{"formula": "amorphous ternary oxide containing indium and gallium in a mole ratio of 1 to 5", "case": "O atom (bonded to 1 In and 2 Ga at 1.83 to 2.20 Å), defect-free, quenched sample 7", "xc": "HSE06 on r²SCAN geometries", "remark": "such values missed their lab check; a learned potential made the glass", "¹⁷O C_Q [MHz]": 4.87}
{"formula": "aluminum antimonide", "case": "Fe in an interstitial position (Fe_i), charge +1, 3 unpaired electrons, no free-carrier scattering, 1e20 defects/cm³", "xc": "r²SCAN + T-matrix and Boltzmann transport", "remark": "this method missed its lab check on dopants that give free carriers; the defect's scattering is probably a little low; leaves out scattering by the defect's spin or reorientation", "average inverse relaxation time for phonon-defect scattering at 0.5 THz (force-constant change ΔK only) [ns⁻¹]": 0.025, "average inverse relaxation time for phonon-defect scattering at 1 THz (force-constant change ΔK only) [ns⁻¹]": 0.61, "average inverse relaxation time for phonon-defect scattering at 1.5 THz (force-constant change ΔK only) [ns⁻¹]": 14, "average inverse relaxation time for phonon-defect scattering at 2 THz (force-constant change ΔK only) [ns⁻¹]": 23, "average inverse relaxation time for phonon-defect scattering at 3 THz (force-constant change ΔK only) [ns⁻¹]": 26}
{"formula": "polar o-Hf0.5Zr0.5O2 co-doped on the cation sublattice with Sc (12.5%) and W (6.25%)", "case": "stress-free, one quasi-random Hf13Zr13Sc4W2O64 cell, single domain, axis 1 the long one and 3 along the polarization as counted from fluorite", "xc": "r2SCAN meta-GGA", "remark": "not checked against measurements", "C11 [GPa]": 299, "C22 [GPa]": 369, "C33 [GPa]": 371, "C23 [GPa]": 116, "C13 [GPa]": 78, "C12 [GPa]": 108}
{"formula": "quartz (silica)", "sg": "P3_221", "case": "Cu-Zr pair (Cu_i–Zr_Si), charge 0, spin 1/2, about C1 symmetry, nucleus: O with 1 Si at 1.59 Å and 1 Zr at 1.99 Å, 2.69 Å from the atom with the most spin", "xc": "r²SCAN on HSE06 geometries", "remark": "this charge is never the stable one; in a test radical the isotropic part was over 25% off the all-electron value", "isotropic part of the ¹⁷O hyperfine tensor [MHz]": -33.6, "electron–nuclear dipolar coupling constant T for ¹⁷O (A∥ = A_iso + 2T) [MHz]": -13.2}
{"formula": "polar orthorhombic (Pca21) ZrO2 with Al on 12.5% of the cation sites and compensating vacancies on 3.12% of the O sites, with the dopants clustered on neighbouring sites", "case": "stress-free, Zr28Al4O62 cell, single domain, axis 1 the long one and 3 along the polarization as counted from fluorite", "xc": "DFT (PBEsol)", "remark": "not checked against measurements", "piezoelectric tensor component e33 [C/m2]": -2.26, "piezoelectric tensor component e31 [C/m2]": -1.65, "piezoelectric tensor component e32 [C/m2]": -2.32, "piezoelectric tensor component e15 [C/m2]": -0.14, "piezoelectric tensor component e24 [C/m2]": 0.52}
{"formula": "MeOH adsorbed on bare tetragonal W2N(001), of the β-Mo2N type", "case": "coverage 0.68 per nm², intact", "xc": "r²SCAN+rVV10", "remark": "the surface is metastable, as it has a lower form", "slab deformation energy [eV]": 0.07, "adsorbate deformation energy [eV]": 0.03, "interaction energy of adsorbate and substrate frozen in their adsorbed geometries [eV]": -1.35, "change in nonlocal dispersion energy on adsorption [eV]": -0.25, "ΔZPE of adsorption [eV]": 0.06, "highest harmonic wavenumber of the adsorbate [cm⁻¹]": 3629}
{"formula": "O3 adsorbed on Ru(0001) precovered with 1.9 chd per nm²", "case": "1.59 nm² cell, chd: 1,3-cyclohexadiene", "xc": "rev-vdW-DF2", "remark": "includes a transfer of charge that depends on the cell, and is probably overstated; an adsorbed state may be short-lived; only a state on top of the layer, and a chemisorbed one may have been missed; it may split as it lands", "net charge of the adsorbed species by Bader analysis [e]": -0.65, "adsorbate-induced work function change [eV]": 0.80, "highest harmonic vibrational frequency of the adsorbate [cm⁻¹]": 991}
{"formula": "reaction AlBrI* → AlBr* + I* on Al-terminated D023-ZrAl3(110)", "xc": "optB88-vdW//rev-vdW-DF2", "remark": "the same calculation in rev-vdW-DF2 missed its lab check", "ETS − EIS, with the adsorbed reactant as initial state [eV]": 0.15}
{"formula": "pre-reaction complex of the gas-phase silylation RuF5 + SiH2Cl2 → Ru(SiHCl2)F4 + HF", "case": "quartet", "xc": "PBE0-D3(BJ)//ωB97X-D3(BJ)", "remark": "not checked against measurements", "enthalpy change from the free reactants at 298 K [kJ mol⁻¹]": -81.3}
{"formula": "aluminum arsenide", "case": "Te at the As position (Te_As), in its lowest form at each charge", "xc": "DD-r²SCAN", "remark": "not checked against measurements", "isotropic elastic dipole in charge state +1 with the Fermi level at the VBM (positive for lattice expansion) [eV]": 5.5}
{"formula": "a C vacancy near the interface of SiO2 on 4H-SiC(11-20)", "case": "5.3 Å into the 4H-SiC from interface 1, at a site bonded to 4 Si", "xc": "HISS", "remark": "one site in one model; shallow levels aren't counted", "favoured charge state with the Fermi energy at the 4H-SiC VBM [e]": 2, "stable charge state at the CBM of 4H-SiC [e]": -2}
{"formula": "amorphous InGaZnO4 with a surface OH density of 6.9 nm⁻²", "case": "band of the O-H stretch of hydrogen-bonded OH bonded to Ga (one mode per cell) at the reacting site before the step O-ZrCl3* + H2O → O-ZrCl2(OH)* + HCl (earlier: ZrCl4 binds at O-H and loses Cl as HCl), 1.2 nm² cell", "xc": "r²SCAN+rVV10", "remark": "such values missed their lab check in r2SCAN+rVV10; one small patch, and a learned potential made the glass; other bonds also changed, which the equation doesn't show", "harmonic frequency [cm⁻¹]": 3652, "harmonic band position after H → D exchange [cm⁻¹]": 2659}